We ran PBEsol on gallium aluminum nitride (Ga₂AlN₃) (I4̄m2) and found that its shear modulus (Hill average) is 109.2 GPa, its Young's modulus (Hill average) is 275.9 GPa, its elastic constant C11 is 376.1 GPa, its elastic constant C12 is 55.37 GPa and its elastic constant C13 is 152.6 GPa.
We ran PBEsol on m-lanthanum niobate (at 8 GPa) and found that its shear modulus (Hill average) is 66.58 GPa, its Young's modulus (Hill average) is 176.8 GPa, its Poisson's ratio (Hill average) is 0.328, its longitudinal speed of sound in a polycrystal is 6.378 km/s and its transverse speed of sound in a polycrystal is 3.230 km/s.
We ran MACE-MPA-0 (machine-learned potential) on titanium tantalum boride (TiTaB₂) (P4/mmm) (lattice fixed to that of TiTaC₂) and found that its shear modulus (Hill average) is 174.1 GPa, its Young's modulus (Hill average) is 456.2 GPa, its elastic constant C11 is 622.3 GPa, its elastic constant C12 is 394.7 GPa, its elastic constant C13 is 182.5 GPa and its elastic constant C33 is 841.0 GPa.
We ran PET-OMat-S (machine-learned potential) on beryllium zinc sulfide (BeZnS₂) (P4̄m2) and found that its shear modulus (Hill average) is 45.45 GPa, its Young's modulus (Hill average) is 114.6 GPa, its elastic constant C11 is 146.7 GPa, its elastic constant C12 is 30.15 GPa, its elastic constant C13 is 60.00 GPa and its elastic constant C33 is 125.1 GPa.